First-principles data

## AlSi2Y [P-3m1, no. 164]
PBEsol results
mean atomic volume: 19.2 Å^3/atom

## Mo2RuSe4 [P-1, no. 2]
r2SCAN results
mean atomic volume: 21.8 Å^3/atom

## CaO3Pb2 [Immm, no. 71]
r2SCAN results
mean atomic volume: 16.4 Å^3/atom

## platinum dibromide [R-3, no. 148]
r2SCAN+rVV10 results
mean atomic volume: 30.3 Å^3/atom

## AuN4Na3 [P-3m1, no. 164]
r2SCAN results
mean atomic volume: 15.0 Å^3/atom

## AsBO3 [Cc, no. 9]
r2SCAN results
mean atomic volume: 14.2 Å^3/atom

## K2PbI2F2 [I4/mmm]
optB86b-vdW results
mean atomic volume: 30.4 Å^3/atom

## Hg3STe2 [Imm2, no. 44]
r2SCAN+rVV10 results
mean atomic volume: 31.4 Å^3/atom

## Bi2RbS4Tl [R-3m, no. 166]
r2SCAN results
mean atomic volume: 28.1 Å^3/atom

## Ba3Pb4Rh4 [I-43m, no. 217]
r2SCAN results
mean atomic volume: 26.9 Å^3/atom

## CsLiCdS2 [P3m1]
r2SCAN results
mean atomic volume: 26.3 Å^3/atom

## HKO3Ti [Pmma, no. 51]
r2SCAN results
mean atomic volume: 10.6 Å^3/atom